DFT results

## Nb (space group Im3̄m), titanium impurity atoms dissolved
optB86b-vdW on r2SCAN geometries results
remark: the same calculation in r2SCAN missed its lab check on differences between solutes
equilibrium activation enthalpy of vacancy-assisted diffusion, with its most stable site as the zero of energy: 3.24 eV